crystal	space group	theory	remark	alloy formation enthalpy from the I41/amd parent compounds HfNbO4 and HfTiO4 [meV per atom]
Hf2TiNbO8	I-4m2	PBE	doubtful: the cell and its end members may not have kept one structure	-31.02